Simulation summary

TASK run on Au4Mn2Pd3 in C2/m, #12 (remark: not the ground state) finished: mean density of states in a window of roughly ±0.4 eV centred on EF = 0.326 states/eV per atom, spin polarization ratio near the Fermi energy = -12.80 %, maximum site-projected spin moment = 4.385 μ_B
DFT (r2SCAN) run on CrMo3C2N2 in P3m1 finished: mean density of states in a window of roughly ±0.4 eV centred on EF = 0.362 states/eV per atom